Computed values

- reduced-density amorphous InGaZnO4 (ρ = 4.75 g cm⁻³), O atom (bonded to 1 Ga and 3 Zn; to 1 Ga and 2 Zn without the defect; 2.44 Å from the defect) at an O vacancy holding one H (charge +1; as H on metal; the missing O was bonded to 2 Ga and 1 Zn; nearest metals Zn at 2.0 Å, Ga at 2.5 Å, Ga at 3.3 Å, In at 3.6 Å and In at 3.7 Å): r2SCAN (remark: not checked against measurements; a learned potential made the glass; includes a lasting rearrangement of the glass; without the cell's charged background, about 0.2 eV higher per unit of positive charge; with the core hole its sign may differ) ΔEB(O 1s, initial state) with respect to the pristine-film O average 0.28 eV, initial-state O 1s core-level shift (CLS) from the same atom's binding energy in the pristine structure 0.54 eV
- non-crystalline In–Ga–Zn oxide with [In]:[Ga]:[Zn] = 2:1:1, O atom (bonded to 3 In and 1 Ga; 2.97 Å from the defect) at an O vacancy holding one H (charge +1; as H on metal; the missing O was bonded to 2 In and 1 Ga; nearest metals In at 2.1 Å, In at 2.1 Å, Ga at 2.8 Å, Zn at 3.7 Å and Ga at 3.9 Å): r2SCAN (remark: not checked against measurements; a learned potential made the glass; includes a lasting rearrangement of the glass; without the cell's charged background, about 0.2 eV higher per unit of positive charge; with the core hole its sign may differ) ΔEB(O 1s, initial state) with respect to the pristine-film O average 0.21 eV, initial-state O 1s core-level shift (CLS) from the same atom's binding energy in the pristine structure 0.04 eV
- non-crystalline In–Ga–Zn oxide with [In]:[Ga]:[Zn] = 2:2:1, O atom (bonded to 2 In, 1 Ga and 1 Zn; 2.98 Å from the defect) at interstitial H (charge -1; as a hydroxyl; nearest metals Ga at 2.3 Å, In at 2.6 Å, In at 2.7 Å, Ga at 2.7 Å and In at 2.9 Å): r2SCAN (remark: not checked against measurements; a learned potential made the glass; the structure isn't a minimum in HSE06; metals trap two of the electrons, and in HSE06 such forms are almost never as stable as charge +1; without the cell's charged background, about 0.2 eV higher per unit of positive charge; with the core hole its sign may differ) ΔEB(O 1s, initial state) with respect to the pristine-film O average 0.10 eV, initial-state O 1s core-level shift (CLS) from the same atom's binding energy in the pristine structure 0.01 eV
- non-crystalline In–Ga–Zn oxide with [In]:[Ga]:[Zn] = 1:1:2, O atom (neighbours Ga at 1.87 Å (which has 4 O), Zn at 1.91 Å (5 O), In at 2.13 Å (4 O), Zn at 2.16 Å (3 O); 2.5 Å from the defect) at interstitial H (charge -1; as H on metal; nearest metals Zn at 1.7 Å, Zn at 1.9 Å, In at 2.2 Å, Zn at 2.7 Å and Ga at 3.5 Å): r2SCAN (remark: not checked against measurements; a learned potential made the glass; usually not the lowest form at this charge; without the cell's charged background, about 0.2 eV higher per unit of positive charge; with the core hole its sign may differ) ΔEB(O 1s, initial state) with respect to the pristine-film O average 0.24 eV, initial-state O 1s core-level shift (CLS) from the same atom's binding energy in the pristine structure -0.56 eV
- non-crystalline In–Ga–Zn oxide with [In]:[Ga]:[Zn] = 3:1:1, O atom (bonded to 3 In and 1 Zn; 2.89 Å from the defect) at an O vacancy holding two H (charge +2; as one H on metal and a hydroxyl; the missing O was bonded to 3 In and 1 Ga; nearest metals Ga at 1.7 Å, In at 2.3 Å, In at 2.6 Å, In at 2.9 Å and In at 3.3 Å): r2SCAN (remark: not checked against measurements; a learned potential made the glass; without the cell's charged background, about 0.2 eV higher per unit of positive charge; with the core hole its sign may differ) ΔEB(O 1s, initial state) with respect to the pristine-film O average 0.15 eV, initial-state O 1s core-level shift (CLS) from the same atom's binding energy in the pristine structure 0.14 eV
- non-crystalline In–Ga–Zn oxide with [In]:[Ga]:[Zn] = 1:3:2, O atom (of a hydroxyl; neighbours Zn at 2.13 Å (which has 4 O), In at 2.24 Å (5 O), In at 2.31 Å (5 O); H at 0.974 Å; 0.97 Å from the defect) at interstitial H (charge -1; as a hydroxyl; nearest metals Zn at 2.6 Å, In at 2.6 Å, In at 2.7 Å, Ga at 3.0 Å and Ga at 3.1 Å): r2SCAN (remark: not checked against measurements; a learned potential made the glass; metals trap two of the electrons, and in HSE06 such forms are almost never as stable as charge +1; without the cell's charged background, about 0.2 eV higher per unit of positive charge; with the core hole its sign may differ) ΔEB(O 1s, initial state) with respect to the pristine-film O average 0.70 eV, initial-state O 1s core-level shift (CLS) from the same atom's binding energy in the pristine structure 0.32 eV
- non-crystalline In–Ga–Zn oxide with [In]:[Ga]:[Zn] = 1:2:1, O atom (bonded to 2 Ga and 1 Zn; 3.29 Å from the defect) at interstitial H (charge +1; as a hydroxyl; nearest metals Ga at 2.4 Å, Ga at 2.4 Å, Zn at 2.4 Å, Ga at 2.7 Å and Zn at 2.9 Å): r2SCAN (remark: not checked against measurements; a learned potential made the glass; without the cell's charged background, about 0.2 eV higher per unit of positive charge; with the core hole its sign may differ) ΔEB(O 1s, initial state) with respect to the pristine-film O average -0.01 eV, initial-state O 1s core-level shift (CLS) from the same atom's binding energy in the pristine structure 0.11 eV
- amorphous Ga2O3, O atom (bonded to 4 Ga; 3.25 Å from the defect) at interstitial H (charge -1; as a hydroxyl; nearest metals Ga at 2.3 Å, Ga at 2.5 Å, Ga at 2.6 Å, Ga at 2.9 Å and Ga at 3.2 Å): r2SCAN (remark: not checked against measurements; a learned potential made the glass; metals trap two of the electrons, and in HSE06 such forms are almost never as stable as charge +1; includes a lasting rearrangement of the glass; without the cell's charged background, about 0.2 eV higher per unit of positive charge; with the core hole its sign may differ) ΔEB(O 1s, initial state) with respect to the pristine-film O average 0.00 eV, initial-state O 1s core-level shift (CLS) from the same atom's binding energy in the pristine structure -0.30 eV